Simulation summary

According to r²SCAN, the C_i–S_Mo defect pair in cubic Mo (space group Im-3m, no. 229) (supercell: 108 sites, separation: 2.79 Å, shared host neighbors: none, Mo neighbors of C: 5) has a S off-site displacement of 0.47 Å.
At the r²SCAN level, the N-S pair (interstitial N and S on Ru's site) in Ru (space group P63/mmc) (96-site supercell, 3.66 Å apart, sharing no host neighbours, N beside 6 Ru) shows a S off-site displacement of 0.51 Å.